DFT results

According to PBEsol, Nb at the Cu/TiN coincidence phase boundary with (111) planes facing each other and Ti-terminated TiN (one solute atom per 0.66 nm², with TiN strained -2.4% and -2.4% to fit a 4:3 surface-cell match at 30° rotation) (remark: the same calculation in r2SCAN missed its lab check; an idealized interface, with no sites tried inside the TiN; the conductor would break within itself first) has a Rice-Wang change in the work of separation per solute atom (negative if embrittling) (solute on the TiN fracture surface) of 1.21 eV. At the r²SCAN+rVV10//rev-vdW-DF2 level, CH2C(C)CH* → CH2CC* + CH* on Al/Ru-terminated RuAl(110) (remark: not checked against measurements; the slab's lower magnetic state isn't used) shows a reaction energy (each species adsorbed separately) of -0.57 eV.